Calculated properties

C1 Sc1 Te1 Y1 in P3̄m1, #164, at the lattice parameters of YScCSe; HSE06; density of electronic states g(E) within roughly 0.2 eV on either side of the Fermi level: 0.097 states/eV per atom
Pd7 Ti1 in Fm3̄m, #225, (001)-plane biaxial strain: -1.5%; r²SCAN; density of electronic states g(E) within roughly 0.2 eV on either side of the Fermi level: 0.978 states/eV per atom; E_strain: 3.321 meV per atom; ⟨σ∥⟩ (tension positive): -2.686 GPa
Hf2Ge in I4/mcm; PBEsol; density of electronic states g(E) within roughly 0.2 eV on either side of the Fermi level: 0.407 states/eV per atom
Al1 Ga2 N2 P1 in P3m1, #156; HSEsol; density of electronic states g(E) within roughly 0.2 eV on either side of the Fermi level: 0.044 states/eV per atom
Ag2 Al3 Cu1 in Cmmm, #65, at the lattice parameters of Ru₂CuAl₃; LDA; density of electronic states g(E) within roughly 0.2 eV on either side of the Fermi level: 0.291 states/eV per atom
Ge1 Ni2 Pd1 in P4/mmm, #123; N12; density of electronic states g(E) within roughly 0.2 eV on either side of the Fermi level: 0.489 states/eV per atom; ⟨vF⟩: 1.599 10⁵ m/s
W6IrNi in Pm-3; PBEsol; density of electronic states g(E) within roughly 0.2 eV on either side of the Fermi level: 1.179 states/eV per atom
Cu1 Li1 Zr4 in Cmmm, #65; SCAN+rVV10; density of electronic states g(E) within roughly 0.2 eV on either side of the Fermi level: 0.582 states/eV per atom
As1 Na1 Te2 Zr2 in R3̄m, #166; LDA; density of electronic states g(E) within roughly 0.2 eV on either side of the Fermi level: 0.305 states/eV per atom
O1 Ti4 in Pm3̄m, #221; HSE06; density of electronic states g(E) within roughly 0.2 eV on either side of the Fermi level: 0.479 states/eV per atom
Hf1 Se2 Te2 Zr1 in C2/m, #12, -2.4% biaxial strain parallel to (100), zero out-of-plane strain; r²SCAN+D3(BJ); density of electronic states g(E) within roughly 0.2 eV on either side of the Fermi level: 0.138 states/eV per atom; E_strain: 11.87 meV per atom; ⟨σ∥⟩ (tension positive): -2.834 GPa
Si1 Ta1 Ti1 in P4/nmm, #129; PBEsol; density of electronic states g(E) within roughly 0.2 eV on either side of the Fermi level: 0.580 states/eV per atom; direction-averaged Drude plasma frequency: 4.154 eV; intraband plasma frequency ωp (E ∥ ab): 4.686 eV; intraband plasma frequency ωp (E ∥ c): 2.803 eV; product of resistivity and electron mean free path, averaged over directions: 14.45 10⁻¹⁶ Ω m²; basal-plane ρλ: 12.29 10⁻¹⁶ Ω m²